First-principles data

We ran r2SCAN on F_O in a-InGaZnO4 (charge +1, as a fluoride ion, with F bonded to Ga at 1.86 Å, In at 2.31 Å, Zn at 2.41 Å) (remark: a learned potential made the glass) and found that its highest harmonic frequency from a partial Hessian of the defect atoms only is 468 cm⁻¹ and its Bader charge on that F atom is -0.79 e.